DFT results

compound	symmetry	system	functional	shortest distance from Ag to the nearest Ag [Å]	shortest distance from Ag to the nearest Rh [Å]	shortest distance from Rh to the nearest Rh [Å]
Rh	#225	random substitution of rhodium by silver, c = 5.8/100 per lattice site	PBEsol	2.67	2.67	2.59